Simulation summary

tetragonal YTiSe (P4/nmm) | HSE06 | bulk modulus: 80 GPa